With r2SCAN, we obtain for ScK2CsF6 [P21/c] a V/N of 19.2 Å^3/atom.
With r2SCAN, we obtain for InAuPtMg [F-43m] a V/N of 17.5 Å^3/atom.
Calculations on MnMgAgCl6 [P-31c] with r²SCAN+U yield a V/N of 22.3 Å^3/atom.
With r²SCAN+rVV10, we obtain for C10H20N2NiS4 [P21/c] a V/N of 10.2 Å^3/atom.
With r2SCAN, we obtain for Ga4Rh4Sr3 [I-43m] a V/N of 21.1 Å^3/atom.
With r2SCAN, we obtain for MnTiVS4 [Cm] a V/N of 17.7 Å^3/atom.
Calculations on NpCsI6 [R-3m] with r²SCAN+rVV10 yield a V/N of 46.0 Å^3/atom.
Calculations on AlAuAg2F6 [C2/m] with r2SCAN yield a V/N of 13.5 Å^3/atom.
Calculations on MgPtZn [Imma] with r2SCAN yield a V/N of 16.1 Å^3/atom.
With r2SCAN, we obtain for Ga6ZnLa [P4/mmm] a V/N of 19.4 Å^3/atom.
With r²SCAN+U, we obtain for Ca2CoPoO6 [P21/c] a V/N of 12.5 Å^3/atom.
Calculations on Tl2UTe3 [C2/m] with r²SCAN+rVV10 yield a V/N of 35.6 Å^3/atom.
With r²SCAN+rVV10, we obtain for La3SeS2 [Immm] a V/N of 26.2 Å^3/atom.
With r²SCAN+U, we obtain for Mo2SrBa3O9 [P-3m1] a V/N of 15.3 Å^3/atom.
With r2SCAN, we obtain for AlFe2 [I41/amd] a V/N of 12.5 Å^3/atom.
With r2SCAN, we obtain for BaNaClF2 [P4mm] a V/N of 23.0 Å^3/atom.